Computed values

Calculations on rhombohedral zirconium nitride (Zr3N) in R-3c (-2.25% biaxial strain in the (0001) plane) with LDA (VWN) yield a density of states at the Fermi level of 0.875 states/eV per atom.
With GGA-PBEsol, we obtain for orthorhombic W-Cu compound WCu in Cmme (on the lattice of WAg) a density of states at the Fermi level of 0.496 states/eV per atom and a mean Fermi velocity of 4.831 10⁵ m/s.
With GGA-PBEsol, we obtain for rhombohedral zirconium oxide (Zr3O) in R-3c a density of states at the Fermi level of 0.401 states/eV per atom.
Calculations on Ag5As in R32 (+1.6% biaxial strain in the (0001) plane) with GGA-PBEsol yield a density of states at the Fermi level of 0.204 states/eV per atom, an energy relative to the unstrained cell of 3.401 meV/atom and a mean in-plane stress, positive in tension of 2.067 GPa.
With GGA-PBE, we obtain for WReO6 in P4/mmm a density of states at the Fermi level of 0.173 states/eV per atom.
With GGA-PBEsol, we obtain for trigonal Ge2PbSi in P3m1 (at 6 GPa) a density of states at the Fermi level of 0.216 states/eV per atom and a mean Fermi velocity of 4.749 10⁵ m/s.
With MS2, we obtain for Hf3Co3Ge2Si in P-62m a density of states at the Fermi level of 0.497 states/eV per atom and a spin polarisation near the Fermi level of -45.09 %.
Calculations on tetragonal zirconium titanium nitride (ZrTiN2) in P4/mmm with DFT-LDA yield a density of states at the Fermi level of 0.402 states/eV per atom, a mean Fermi velocity of 7.594 10⁵ m/s, a shear modulus (Hill average) of 178.3 GPa, a Young's modulus (Hill average) of 444.3 GPa, an elastic constant C11 of 520.3 GPa and an elastic constant C12 of 222.1 GPa.
With r²SCAN, we obtain for fcc platinum a density of states at the Fermi level of 1.944 states/eV per atom, a mean Fermi velocity of 4.131 10⁵ m/s, a shear modulus (Hill average) of 51.76 GPa, a Young's modulus (Hill average) of 146.0 GPa, an elastic constant C11 of 330.7 GPa and an elastic constant C12 of 243.4 GPa. When it is measured, the shear modulus is 64 GPa (approximate, depends on sample preparation), the Young's modulus is 165 GPa (fcc, 298 K, annealed), the C11 is 358 GPa (fcc) and the C12 is 251 GPa (cubic, single crystal, 298 K).
With LDA (VWN), we obtain for rock-salt indium nitride a density of states at the Fermi level of 0.013 states/eV per atom.
Calculations on TiZrGe2 in P-6m2 with GGA-PBEsol yield a density of states at the Fermi level of 0.879 states/eV per atom, a mean Fermi velocity of 3.578 10⁵ m/s, a shear modulus (Hill average) of 49.90 GPa, a Young's modulus (Hill average) of 131.6 GPa, a Poisson's ratio (Hill average) of 0.319 and a longitudinal speed of sound in a polycrystal of 5.264 km/s.
Calculations on monoclinic FeS2Se2Ti2 in C2/m with GGA-PBEsol yield a density of states at the Fermi level of 0.514 states/eV per atom.
With r²SCAN, we obtain for TaGe in F-43m a density of states at the Fermi level of 0.681 states/eV per atom and a mean Fermi velocity of 4.407 10⁵ m/s.
Calculations on orthorhombic NbPSe4 in Cmmm with GGA-PBE yield a density of states at the Fermi level of 0.378 states/eV per atom.
With vdW-DF-cx, we obtain for hexagonal WN (tungsten mononitride) in P6_3/mmc a density of states at the Fermi level of 0.305 states/eV per atom.
Calculations on orthorhombic SiTe2Ti in Pmm2 with DFT-LDA yield a density of states at the Fermi level of 0.537 states/eV per atom.